Calculated properties

Ba2 Nb1 O6 Zr1 (space group Fm-3m, #225); r²SCAN; E_f -3.34 eV/atom
Cd1 Ge1 K1 Te4 Tl1 (space group I222, #23); r2SCAN+rVV10; minimum Ge–Te interatomic distance 2.62 Å; minimum Cd–Te interatomic distance 2.86 Å; minimum Tl–Te interatomic distance 3.50 Å; minimum K–Te interatomic distance 3.53 Å